Computed values

sodium selenite (Na2SeO3) [P-3, no. 147] | r2SCAN+rVV10 | theoretical bandgap: 4.58 eV
Sr4Ta2O9 [P-3c1] | DD-r2SCANH with spin-orbit coupling | theoretical bandgap: 7.09 eV; vs measured: Sr4Ta2O9 (cubic): band gap 4.81 eV (powder)
Ta2PtBe2 [P4/mbm, no. 127] | DFT-r2SCAN | theoretical bandgap: 0.00 eV
Ca7SnN6 [Ibam, no. 72] | DFT-HSE06 | theoretical bandgap: 2.09 eV